Calculated properties

PdGeS2Se (C2/m), Te substituting for S (2-fold site), 1 in 12 by rVV10 => substitution energy 0.81 eV
gahnite (zinc aluminate), titanium replacing zinc (Ti_Zn), substituted fraction x = 1/8 by DFT-r2SCAN => net spin moment of the cell 1.986 μB
MgBiO3 (R3), Na substituting for Mg (site 2 of 2), 1 in 8 by PET-OMat-S (machine-learned potential) => substitution energy 3.08 eV
orthorhombic TiWPt2Al4 (Pmm2, orthorhombic), lead replacing aluminum (Pb_Al) (site 2 of 4), substituted fraction x = 1/16 by OFR2 => density of states within about 0.4 eV of the Fermi level 0.550 states/eV per atom
monoclinic Zr2Pt2Te2SSe5 (Pm, monoclinic) by MACE-MPA-0 (machine-learned potential) (remark: doubtful: it includes the strain energy of another functional's geometry) => formation energy -0.79 eV per atom
Y6Al2N (Fm-3m), neutral N vacancy, 36-atom cell by HISS => density of states within about 0.4 eV of the Fermi level 0.722 states/eV per atom
triclinic Rh3CoNi3Al7 (P1, triclinic) by DFT-r2SCAN => lattice constant a 4.165 Å, lattice constant b 5.069 Å, lattice constant c 8.724 Å
monoclinic Ba2VSe4 (P21/m, monoclinic) by vdW-DF2 (remark: doubtful: it includes the strain energy of another functional's geometry) => formation energy -1.57 eV per atom
trigonal Ba5Co5O14 (P-3m1, trigonal), lanthanum replacing barium (La_Ba) (6-fold site), substituted fraction x = 1/5 by DFT-PBEsol => net spin moment of the cell 10 μB, largest spin moment on one atom 2.540 μB
SrAu4Sn (F-43m), Ba substituting for Sr, 1 in 4 by BLYP => substitution energy 0.16 eV
cubic Cd6SnO8 (Fm-3m, cubic), neutral interstitial hydrogen (H_i), vs. pure elements, 30 atoms/cell by DFT-HSE06 (remark: doubtful: it includes the strain energy of another functional's geometry) => formation energy 0.25 eV
monoclinic barium tungstate (BaWO4) (P21/m, monoclinic), (001) surface plane, 21.8-Å-thick slab by SOGGA (remark: doubtful: the result may owe much to the strain of another method's geometry) => electron affinity 3.30 eV